Calculated properties

indium gallium zinc oxide (InGaZnO4) (P2/m), point defect Zn_In, Ga and Zn ordered in rows, charge -1, on the In site with 6 O at 2.15 to 2.21 Å, atom: Zn with 6 O at 2.09 to 2.22 Å, part of the defect
functional: r²SCAN ΔSCF
remark: such values missed their lab check, which had only other elements
Zn 2p core-level shift relative to the perfect crystal: -0.33 eV
initial-state contribution to the Zn 2p core-level shift relative to the perfect crystal: -0.51 eV
screening contribution to the Zn 2p binding-energy shift with respect to the pristine crystal: 0.18 eV